HISS run on Ti2PdSi2 (space group P4/mbm), neutral Pd-on-Ti antisite, 30-atom cell (remark: doubtful: the average over energy may be far from the value at the Fermi level itself, and can even change the other way) finished: density of states within about 0.4 eV of the Fermi energy = 0.339 states/eV per atom
DFT-r2SCAN run on Hf3Ta2Ga3 (space group P-31m), neutral Ta-on-Ga antisite, 48-atom cell finished: density of states within about 0.4 eV of the Fermi energy = 0.507 states/eV per atom